Calculated properties

cation-codoped polar orthorhombic HfO2 containing La (6.25% of cation sites) and Ta (6.25% of cation sites), (001) thin film under 0% biaxial strain, one quasirandom Hf28La2Ta2O64 supercell / r²SCAN+rVV10 / mean bond length at La sites: 2.368 Å